r2SCAN predicts that a (011)-oriented NaLuP2S6 surface (space group No. 2) (S-terminated, with Na beneath) has a calculated energy gap at the surface of 2.91 eV. HSE06 predicts that a nearest-neighbor V_S–V_W pair in 2H-WS2 (remark: v_W(-3) may not be converged) has a complex binding energy for Fermi energy at the conduction band edge (positive = bound) of 1.50 eV.